Calculated properties

[r2SCAN+rVV10] chlorinated monoclinic HfO2(-111), with 9.2 Cl per nm², top Hf atom (originally bonded to 4 O and 3 Cl) carrying 3 SCH3 (the surface has 3 Cl fewer), 1.31 nm² cell (remark: includes the strain of a crowded layer): Bader charge of the Hf atom = 2.42 e, total Bader charge of the ligands = -1.67 e, outward displacement of the Hf atom = 2.37 Å, length of the Hf atom's shortest bond to the surface = 2.11 Å, number of the Hf atom's remaining bonds to the surface = 1